Calculated properties

| Crystal | Case | Theory | Remark | ¹⁷O quadrupole coupling C_Q (eQV_zz/h) [MHz] | Electric field gradient asymmetry parameter |
|---|---|---|---|---|---|
| low-density a-InGaZnO4 (ρ = 5.53 g/cm³) | O atom (bonded to 1 In and 2 Ga; 3.46 Å from the defect) at an O vacancy (charge 0; the missing O was bonded to 2 In and 1 Ga; nearest metals In at 1.9 Å, In at 2.0 Å, Ga at 2.9 Å, Zn at 3.9 Å and Zn at 4.0 Å) | DFT (r2SCAN) | such values missed their lab check; a learned potential made the glass | 4.17 | 0.78 |